First-principles data

## amorphous SiO2 with 4.1 OH per nm², C atom (in C4H10AlO; bonded to 3 H and Al) of reacted AlMe2(OiPr) (split into C4H10AlO (on O) and CH3 (on Si)), coverage 0.69 per nm²
r²SCAN ΔSCF on r²SCAN+rVV10 geometries results
remark: not checked against measurements; one small patch, and a learned potential made the glass; the surface is metastable, as it has a lower form; other products may be lower
core-level C 1s binding-energy shift (relative to C bonded to 3 H and Al in gaseous AlMe2(OiPr)): 0.04 eV